Calculated properties

DFT-HSE06 gives Al_Hf point defect close to the interface of amorphous HfO₂ on amorphous InGaZn₄O₇ (1.0 Å into the amorphous HfO2 from interface 1, at a site bonded to 5 O) (remark: one site in one model; this method missed its lab check) an isotropic part of the 17O hyperfine tensor at the atom with the largest spin, charge state 0 of -40.4 MHz.
RPBE//rev-vdW-DF2 gives SiFI₃* → SiFI₂* + I* on the Si/Ti-terminated C54-TiSi₂(131) surface (lattice parameters a < b < c) (remark: not checked against measurements; an adsorbate has partly split; close to its periodic image, so may depend on the cell's size) a reaction energy at infinite separation of the adsorbed species of -1.43 eV.
DFT (LDA) gives La/P co-substituted Hf₀.₅Zr₀.₅O₂ (monoclinic, P21/c) with cation fractions of 9.38% and 9.38%, respectively (stress-free, one quasi-random Hf13Zr13La3P3O64 cell) (remark: not checked against measurements) a pseudocubic short-axis length of 5.117 Å, an intermediate pseudocubic lattice parameter of 5.134 Å and a largest pseudocubic lattice parameter of 5.370 Å.
ωB97M-V/SMD//B3LYP-D4 predicts that the first saddle point on the reaction path for Si–N bond rupture by HF in water-solvated SiF₃-NHCH₃ (cluster model for SiCN) (3 further explicit waters, etchant at 1 mol/L, associative path; at this point: Si-F forms and 2 H transfers) has a Wiberg bond order (WBO) of the silicon–nitrogen bond to the leaving group of 0.82, an intrinsic atomic orbital (IAO) charge on the Si center of 2.03 e, an IAO charge q(N) of the leaving atom of -0.88 e and a WBI(Si–F, forming) of 0.16.